DFT-PBEsol predicts that interstitial O at the metastable form of the coincidence interface of tetragonal MoSi2(110) with O-terminated α-quartz SiO2(0001) (areal solute density 1/1.59 nm⁻², commensurate 9:7 surface cells, θ = 19°, ε(SiO2) = 4.4%, 4%) (remark: the same calculation in r2SCAN missed its lab check; an idealized interface, with no sites tried inside the SiO2; the partner has distorted; the clean interface may be only metastable; the conductor would break within itself first; the fracture surfaces are metastable; the bare oxygen-rich face may have a lower form) has a change in ideal work of separation per segregant atom, Rice-Wang thermodynamic model, segregant on the MoSi2 fracture surface (negative if embrittling) of 0.76 eV.
RPBE gives Ag at the Σ5 (001) twist grain boundary in fcc Cu (one solute atom per 0.64 nm²) (remark: only its sign in r2SCAN was checked against measurements) a Rice-Wang change in cleavage work per impurity atom (negative when embrittling), impurity at its minimum-energy site on either cleaved surface of -0.21 eV.
DFT-PBEsol predicts that Cl at the Σ7 (0001) twist grain boundary in hcp Ru (area per solute atom of 1.33 nm²) (remark: only its sign in r2SCAN was checked against measurements) has a Rice-Wang change in cleavage work per impurity atom (negative when embrittling), impurity at its minimum-energy site on either cleaved surface of -4.88 eV.
RPBE predicts that rhenium at the Σ9 (114)[1-10] symmetric tilt grain boundary in bcc molybdenum (area per solute atom of 0.84 nm²) (remark: only its sign in r2SCAN was checked against measurements) has a ΔW_sep per solute atom (Rice-Wang), as-cleaved solute site, negative for embrittlement of 0.64 eV.
RPBE gives aluminum at the coincidence-lattice interface of molybdenum (110) with the nitrogen-terminated (111) face of TiN (areal solute density 1/0.98 nm⁻², commensurate 14:13 surface cells, θ = 0.8°, ε(TiN) = 0.2%, -2.7%) (remark: the same calculation in r2SCAN missed its lab check; an idealized interface, with no sites tried inside the TiN; the fracture surfaces are metastable) a free-surface minus interface segregation energy per solute atom (Rice-Wang, negative = embrittling), with the solute on the Mo fracture surface of -0.88 eV.
DFT-PBEsol predicts that Si at the coincidence interface of Ir(111) with Si-terminated 3C-SiC(111) (one solute atom per 0.77 nm², matched at 4:3 surface cells, rotated by 30°, SiC strained by 1.9% and 1.9%) (remark: the same calculation in r2SCAN missed its lab check; an idealized interface, with no sites tried inside the SiC; the conductor would break within itself first; includes a transfer of charge that parted faces wouldn't have) has a change in ideal work of separation per segregant atom, Rice-Wang thermodynamic model, segregant on the SiC fracture surface (negative if embrittling) of -0.29 eV.
DFT (r2SCAN) predicts that S at the coincidence interface of Rh(111) with Si-terminated 3C-SiC(111) (one solute atom per 0.75 nm², matched at 4:3 surface cells, rotated by 30°, SiC strained by 0.7% and 0.7%) (remark: this method missed its lab check; an idealized interface, with no sites tried inside the SiC; the conductor would break within itself first; includes a transfer of charge that parted faces wouldn't have) has a change in ideal work of separation per segregant atom, Rice-Wang thermodynamic model, segregant on the SiC fracture surface (negative if embrittling) of -2.73 eV and a shift in the work of separation per unit interface area due to segregation, for cleavage leaving the solute on SiC of -0.58 J m-2.
RPBE gives Mo substituting for Ni at the Σ3 (112)[1-10] symmetric tilt grain boundary in NiAl with the CsCl structure (area per solute atom of 0.80 nm²) (remark: not checked against measurements) a Rice-Wang change in cleavage work per impurity atom (negative when embrittling), impurity at its minimum-energy site on either cleaved surface of 0.19 eV.
DFT (r2SCAN) gives Zn at the Σ11 (113)[1-10] symmetric tilt grain boundary in fcc Ir (one solute atom per 0.86 nm²) (remark: only its sign was checked against measurements) a ΔW_sep per solute atom (Rice-Wang), as-cleaved solute site, negative for embrittlement of -0.71 eV and a change in work of separation per unit area (solute left in its as-cleaved position) of -0.13 J m-2.
DFT-PBEsol gives Sb substituting for Si at the (110) twin boundary in MnP-type NiSi (one solute atom per 0.68 nm²) (remark: not checked against measurements; the fracture surfaces are metastable) a ΔW_sep per solute atom (Rice-Wang), as-cleaved solute site, negative for embrittlement of -1.00 eV.
DFT (r2SCAN) predicts that interfacial W in the Mo(110)/Si3N4(0001) coincidence interface (beta polymorph of Si3N4) (areal solute density 1/1.05 nm⁻², commensurate 15:2 surface cells, θ = 19.5°, ε(Si3N4) = 3.6%, 1.5%) (remark: this method missed its lab check; an idealized interface, with no sites tried inside the Si3N4; may not be fully relaxed; includes a transfer of charge that parted faces wouldn't have) has a change in ideal work of separation per segregant atom, Rice-Wang thermodynamic model, segregant on the Si3N4 fracture surface (negative if embrittling) of 1.91 eV and a shift in the work of separation per unit interface area due to segregation, for cleavage leaving the solute on Si3N4 of 0.29 J m-2.
DFT (r2SCAN) gives Ti substituting for Si at the (211) twin boundary in C11b WSi2 (one solute atom per 0.85 nm²) (remark: not checked against measurements) a Rice-Wang change in cleavage work per impurity atom (negative when embrittling), impurity at its minimum-energy site on either cleaved surface of 1.06 eV, a change in ideal work of separation per area, solute in its most stable free-surface site on either side of 0.20 J m-2 and a surface segregation energy from a substitutional site in bulk WSi2, solute at its most stable site on either fracture surface (negative if bound) of -1.40 eV.
DFT-PBEsol predicts that S substituting for Al at the Σ3 (112)[1-10] symmetric tilt grain boundary in CsCl-type RuAl (one solute atom per 0.87 nm²) (remark: not checked against measurements) has a Rice-Wang change in cleavage work per impurity atom (negative when embrittling), impurity at its minimum-energy site on either cleaved surface of -1.55 eV.
RPBE gives interfacial Re in the Cu(111)/Si3N4(0001) coincidence interface (beta polymorph of Si3N4) (areal solute density 1/0.50 nm⁻², commensurate 9:1 surface cells, θ = 0°, ε(Si3N4) = -0.3%, -0.3%) (remark: the same calculation in r2SCAN missed its lab check; an idealized interface, with no sites tried inside the Si3N4; the conductor would break within itself first; the fracture surfaces are metastable) a free-surface minus interface segregation energy per solute atom (Rice-Wang, negative = embrittling), with the solute on the Cu fracture surface of 0.57 eV.
DFT-PBEsol gives boron substituting for silicon at the Σ5 (310)[001] symmetric tilt grain boundary in fluorite CoSi2 (area per solute atom of 0.89 nm²) (remark: not checked against measurements; the fracture surfaces are metastable) a ΔW_sep per solute atom (Rice-Wang), as-cleaved solute site, negative for embrittlement of 0.97 eV.
DFT-PBEsol gives Ti at the Σ5 (001) twist grain boundary in fcc Rh (area per solute atom of 0.72 nm²) (remark: only its sign in r2SCAN was checked against measurements) a Rice-Wang change in cleavage work per impurity atom (negative when embrittling), impurity at its minimum-energy site on either cleaved surface of -0.17 eV.
DFT (r2SCAN) gives O_i at the (011) twin in C54 TiSi2 (1 solute atom per 1.13 nm², axes chosen with a < b < c) (remark: not checked against measurements) a Rice-Wang change in cleavage work per impurity atom (negative when embrittling), impurity at its minimum-energy site on either cleaved surface of -2.91 eV, a change in ideal work of separation per area, solute in its most stable free-surface site on either side of -0.41 J m-2 and a fracture-surface segregation energy, lowest over the sites of both surfaces, relative to interstitial solute in bulk TiSi2 (negative = attractive) of -3.69 eV.
RPBE predicts that Ti at the coincidence-site interface formed by Mo(110) and 3C-SiC(111) with Si termination (areal solute density 1/0.84 nm⁻², commensurate 6:5 surface cells, θ = 19.5°, ε(SiC) = 2.3%, 0.2%) (remark: the same calculation in r2SCAN missed its lab check; an idealized interface, with no sites tried inside the SiC) has a free-surface minus interface segregation energy per solute atom (Rice-Wang, negative = embrittling), with the solute on the Mo fracture surface of 0.03 eV.
r2SCAN+rVV10 predicts that chlorine at the coincidence interface joining Cu(111) to a graphene bilayer (1 solute per 0.66 nm², 12:13 surface-cell coincidence, twist 16.1°, graphene strain -1.5% and -1.5%) (remark: the same calculation in r2SCAN missed its lab check; an idealized interface, with no sites tried inside the graphene) has a free-surface minus interface segregation energy per solute atom (Rice-Wang, negative = embrittling), with the solute on the Cu fracture surface of -1.48 eV and a change in work of separation per unit area (solute on the Cu fracture surface) of -0.36 J m-2.
DFT-PBEsol gives interstitial H at the coincidence interface of B20 CoSi(001) with TiN(001) (areal solute density 1/0.77 nm⁻², commensurate 4:9 surface cells, θ = 0°, ε(TiN) = -2.4%, -2.4%) (remark: the same calculation in r2SCAN missed its lab check; an idealized interface, with no sites tried inside the TiN; the interface was relaxed in a higher electronic state) a change in ideal work of separation per segregant atom, Rice-Wang thermodynamic model, segregant on the CoSi fracture surface (negative if embrittling) of -0.33 eV.
DFT (r2SCAN) gives titanium at the coincidence-lattice interface of rhodium (111) with the tantalum-terminated (0001) face of WC-type TaN (areal solute density 1/1.00 nm⁻², commensurate 16:13 surface cells, θ = 13.9°, ε(TaN) = 1.5%, 1.5%) (remark: this method missed its lab check; an idealized interface, with no sites tried inside the TaN; the host has moments that may be an artifact; the conductor would break within itself first) a free-surface minus interface segregation energy per solute atom (Rice-Wang, negative = embrittling), with the solute on the Rh fracture surface of -0.49 eV and a change in work of separation per unit area (solute on the Rh fracture surface) of -0.08 J m-2.
RPBE predicts that magnesium at the coincidence-lattice interface of copper (111) with the nitrogen-terminated (0001) face of WC-type TaN (areal solute density 1/0.66 nm⁻², commensurate 4:3 surface cells, θ = 30°, ε(TaN) = -0.6%, -0.6%) (remark: the same calculation in r2SCAN missed its lab check; an idealized interface, with no sites tried inside the TaN; the fracture surfaces are metastable) has a free-surface minus interface segregation energy per solute atom (Rice-Wang, negative = embrittling), with the solute on the Cu fracture surface of 0.77 eV.